DFT results

Compound	Symmetry	Case	Functional	Remark	Energy of formation for net charge +3 with the electron chemical potential at the VBM [eV]
MgZnSe2	P-4m2	substitutional platinum impurity at the zinc site, atomically ordered alloy, growth limit most favourable to defect formation, platinum and zinc chemical potentials of -0.2 and -1.09 eV, respectively, measured from the elements	r²SCAN+rVV10 with HSE06 band edges	the defect may not keep this charge in a larger cell; an unsure finite-size correction; not checked against measurements	1.85